MACE-MPA-0+D3(BJ) (machine-learned potential) predicts that ordered Hf0.5Ti0.5SiC2 (space group P3m1, #156) (m/n superlattice, m = 2, n = 2) has a mean atomic volume of 12.3 Å³ per atom.